At the r²SCAN level, ScNi₂Al in P6₃/mmc shows a phonon-limited in-plane resistivity ρab at 300 K of 21.45 μΩ·cm, a phonon-limited electrical resistivity ρc at 300 K of 34.60 μΩ·cm, an electron-phonon interaction constant lambda of 0.496 and an electronic mean free path at T = 300 K of 4.362 nm.
According to PBEsol on HSE06 bands + spin-orbit coupling, ScInAlN₃ in P3m1 ((0001) biaxial strain, ε = +1%) has an electron mobility (directional average, 300 K) of 164.7 cm²/(V s), an average electron mobility in the strained plane at 300 K of 172.2 cm²/(V s), an electron drift mobility at 300 K, perpendicular to the strain plane of 149.7 cm²/(V s), a directionally averaged hole mobility at 300 K of 84.76 cm²/(V s), a mean mobility of holes parallel to the strained plane at 300 K of 43.36 cm²/(V s) and a hole drift mobility perpendicular to the plane of strain (T = 300 K) of 167.6 cm²/(V s).
According to MACE-MPA-0 (machine-learned potential), TiVGe in I4/mmm has a Hill-averaged shear modulus GH of 76.82 GPa, an E_VRH of 197.1 GPa, an elastic modulus C11 of 212.1 GPa, an elastic modulus C12 of 150.5 GPa, an elastic modulus C13 of 86.35 GPa and an elastic modulus C33 of 290.1 GPa.
According to WC, TaV2W3 in Amm2 has a density of states within about 0.2 eV of the Fermi energy of 0.832 states/eV per atom.
According to PET-OMAD-S (machine-learned potential), Al₃TiRh₄ in P4/mmm has a volume of 13.4 Å3/atom.
According to r²SCAN, CoNiPd in Imm2 has a density of states within about 0.2 eV of the Fermi energy of 0.703 states/eV per atom, an avg. Fermi velocity vF of 3.947 10⁵ m/s, a degree of spin polarisation around EF of -64.05 % and a maximum site-projected spin moment of 2.143 Bohr magnetons.
At the MS-B86bl level, Nb₂MnVPt₄ in Cmmm (remark: doubtful: it includes the strain energy of another functional's geometry) shows an E_f of -0.67 eV/atom.
According to r²SCAN, Ca4S3Se in P4/mmm has a wavenumber of the lowest-lying optical phonon at the Brillouin zone centre (negative if imaginary) of 76.61 cm-1, an average lattice thermal conductivity at 300 K of 13.61 W/m·K, a lattice contribution to the thermal conductivity normal to the c axis at 300 K of 15.83 W/m·K, a κL along the c axis at 300 K of 9.171 W/m·K and an average κL at 300 K (isotopically pure) of 14.36 W/m·K.